NH-terminated TiN(111) (1 ML of NH on the sites of the next N layer), surface Ti atom (bonded to 3 N, and to 2 F of the adsorbate; 1.0 Å above the adsorbate-free surface's top heavy atom) beside reacted F2 (split into 2 × F (on Ti)), coverage 1.08 per nm²; RPBE ΔSCF on r²SCAN+rVV10 geometries (remark: its lab check passed, but had no case like this; an idealized termination; its calibration, in a metal, may not carry over; other products may be lower); E_B(Ti 2p3/2) (E_F = 0, calibrated to one experimental line) 456.12 eV
TiO2(110) (rutile, clean surface), surface Ti atom (bonded to 5 O, and to O of the adsorbate; 1.3 Å below the adsorbate-free surface's top heavy atom; one of 2 alike) beside reacted acetic acid (split into C2H3O2 (on Ti) and H (on O)), coverage 0.87 per nm²; r²SCAN ΔSCF on r²SCAN+rVV10 geometries (remark: its calibration, in a metal, may not carry over; other products may be lower; less sure, as electrons probably drifted into a level that the hole pulls down; less sure for a transition metal in a compound); Ti 2p3/2 core-level binding energy (CLBE, from the surface's pre-adsorption vacuum level, aligned to one measured peak) 463.94 eV